First-principles data

We ran DFT-PBEsol on the (100) B27 TiSi surface (film thickness 6.5 Å) and found that its workfunction is 3.00 eV.